Q: What does DD-RSH-CAM give for the point defect V_Se in hexagonal Hf₂N₂Se (space group P6₃/mmc, no. 194) (remark: further charges may be stable)?
A: The E(2+/1+) - E_VBM is 1.17 eV, the E_CBM - E(2+/1+) is 0.38 eV, the E(1+/0) - E_VBM is 1.54 eV and the donor ionization energy (1+/0) is 0.01 eV.

Q: What does r²SCAN give for the (100) surface of orthorhombic LaZr₂F₁₁ (space group Ibam, no. 72) (2 F termination above ZrF)?
A: The specific surface energy is 0.62 J m⁻².

Task: estimate the HSE06 result for the point defect Al_Zn in ilmenite-type ZnTiO₃ (remark: further charges may be stable).
Answer: full width at half maximum of the emission band at 300 K for hole capture at charge 0 0.65 eV

Q: What does r2SCAN+rVV10 give for monoclinic Sn₂O₃ (space group C2/m, no. 12)?
A: The energy cost of exfoliation per unit area (ΔE_exf) is 21.9 meV/Å², the exfoliation energy is 52 meV atom⁻¹ and the monolayer IP is 5.63 eV.

Task: estimate the r²SCAN result for a neutral Al vacancy in YIrAl (space group Pnma) (Al-rich).
Answer: unrelaxed defect formation energy 2.97 eV and net moment change 0.0 μ_B

Q: What does r2SCAN with HSE06 band edges give for the point defect V_N in orthorhombic In₂AlN₃ (space group Cmc2₁, no. 36) (8b lattice site, (x, y, z) = (0.15, 0.18, 0.6), host decomposition phases as chemical reservoirs)?
A: The defect formation energy of the +3 charge state for EF at the valence band edge is -0.76 eV, the defect formation energy of the +2 charge state for EF at the valence band edge is -0.42 eV, the defect formation energy of the +1 charge state for EF at the valence band edge is 0.02 eV and the defect formation energy of the 0 charge state for EF at the valence band edge is 2.06 eV.

Q: What does r2SCAN+rVV10 give for the (101̄4) surface of rhombohedral BiInTe₂ (space group R3̄m, no. 166) (BiInTe₂ termination above BiInTe₂)?
A: The vertical relaxation of surface tellurium (negative towards the centre of the slab) is -0.04 angstrom, the vertical relaxation of surface bismuth (negative towards the centre of the slab) is -0.23 angstrom and the vertical relaxation of surface indium (negative towards the centre of the slab) is -0.05 angstrom.

Q: What does r2SCAN+rVV10 give for a random alloy of Se0.75Fe0.25O2 (space group P42/mbc) (remark: The cell didn't keep the structure that is given, since its atoms moved up to 1.6 Å from their sites, the atoms of one kind of site moved 0.96 Å together and it was strained by 8%, so its values are those of a distorted form)?
A: The heat of formation is -0.82 eV per atom.

Q: What does r2SCAN on a learned potential's paths give for interstitial molybdenum diffusion in tetragonal Mo₅As₄ (space group I4/m, no. 87) (path: the easiest)?
A: The migration barrier is 0.72 eV.

Q: What does r2SCAN with HSE06 band edges give for the point defect V_O in delafossite CuAlO₂ (space group R3̄m, no. 166) (remark: further charges may be stable)?
A: The no-phonon line energy for electron trapping by the defect in charge state +1 is 2.38 eV, the Franck–Condon relaxation energy on electron trapping by the +1 charge state is 0.55 eV, the ⟨ħω⟩ (e⁻ capture, initial q = +1) is 51 meV, the lower limit of the Huang-Rhys parameter for electron capture at q = +1 is 10.9, the classical nonradiative multiphonon (NMP) barrier for electron capture in charge state +1 is 1.51 eV and the luminescence band maximum for radiative capture of an electron by the defect with charge +1 is 1.83 eV.

Task: estimate the HSE06 result for the V_O-Si_Ga complex in beta-Ga₂O₃ (remark: Si_Ga–v_O(+3) has rearranged away from the named sites; shallow levels aren't counted).
Answer: highest stable charge state q_max 3 e

Q: What does r2SCAN+rVV10 with HSE06 band edges give for the point defect Sb_Se in orthorhombic Ge₄Se₉ (space group Pca2₁, no. 29) (at (0.15, 0.34, 0.48), Wyckoff 4a)?
A: The E(1+/0) - E_VBM is 0.69 eV, the donor ionization energy (1+/0) is 1.58 eV, the acceptor ionization energy (0/1-) is 1.61 eV and the E_CBM - E(0/1-) is 0.66 eV.